Simulation summary

## orthorhombic niobyl phosphate, uniaxially strained by -2% along [100]
DFT-PBEsol results
first-shell P bond distance (max.): 1.541 Å
average lateral strain: 0.700 %